Simulation summary

r2SCAN + T-matrix and Boltzmann transport gives Bi on P's site in zinc-blende InP (F-43m) (neutral, 1e20 defects/cm³) (remark: this method missed its lab check) a mean phonon-defect scattering rate from the mass change alone (0.5 THz) of 0.14 ns⁻¹, a mean phonon-defect scattering rate from the mass change alone (1 THz) of 4.8 ns⁻¹, a mean phonon-defect scattering rate from the mass change alone (1.5 THz) of 81 ns⁻¹, a mean phonon-defect scattering rate from the mass change alone (2 THz) of 25 ns⁻¹ and a mean phonon-defect scattering rate from the mass change alone (3 THz) of 15 ns⁻¹.

PBEsol (partly with r2SCAN force constants) + T-matrix and Boltzmann transport predicts that a substitutional Ge impurity at the Si site (Ge_Si) in β-Si3N4 (P63/m) (q = -2, Ge relaxed into a vacancy–Ge_i-like complex, phonon–electron scattering omitted, n_def = 1 × 10^20 cm^-3) (remark: the same calculation in r2SCAN missed its lab check on dopants that give free carriers; this method makes the pure crystal's conductivity far too high) has a mean phonon-defect scattering rate from the mass change alone (2 THz) of 0.46 ns⁻¹, a mean phonon-defect scattering rate from the mass change alone (3 THz) of 3.4 ns⁻¹, a mean phonon-defect scattering rate from the mass change alone (4 THz) of 10 ns⁻¹, a mean phonon-defect scattering rate from the mass change alone (6 THz) of 87 ns⁻¹, a mean phonon-defect scattering rate from the mass change alone (8 THz) of 63 ns⁻¹ and a mean phonon-defect scattering rate from the mass change alone (12 THz) of 48 ns⁻¹.